Simulation summary

SrCaPd4In2 (#187), neutral Ca-on-Sr antisite, simulation box of 32 atoms by r2SCAN+SOC → near-Fermi-level density of states (DOS, window half-width ≈ 0.4 eV) 0.443 states/eV per atom
beta-Ti3Au by DFT-PBEsol → near-Fermi-level density of states (DOS, window half-width ≈ 0.4 eV) 1.067 states/eV per atom
Y8GaSb3Te4 (#166) by vdW-DF3-opt2 → near-Fermi-level density of states (DOS, window half-width ≈ 0.4 eV) 0.323 states/eV per atom
Mn2ZrCSi (#63), Fe substituting for Mn, sublattice concentration 1/12 by DFT (LDA) → near-Fermi-level density of states (DOS, window half-width ≈ 0.4 eV) 0.688 states/eV per atom, spin polarization near the Fermi level -6.46 %, total spin magnetic moment of the cell 11.3 μ_B, max. atomic spin moment m_s 1.239 μ_B
LaFeSi2 (#11), neutral B interstitial, simulation box of 32 atoms by DFT (LDA) → near-Fermi-level density of states (DOS, window half-width ≈ 0.4 eV) 0.546 states/eV per atom
LaCu3Ge2 (#194), Ga substituting for Ge, sublattice concentration 1/12 by vdW-DF2 → near-Fermi-level density of states (DOS, window half-width ≈ 0.4 eV) 0.414 states/eV per atom
LiZrAu4 (#216) by DFT-r2SCAN → near-Fermi-level density of states (DOS, window half-width ≈ 0.4 eV) 0.583 states/eV per atom
Fe2CoNi (Cm) by DFT-r2SCAN → near-Fermi-level density of states (DOS, window half-width ≈ 0.4 eV) 0.885 states/eV per atom, spin polarization near the Fermi level -68.54 %, max. atomic spin moment m_s 2.853 μ_B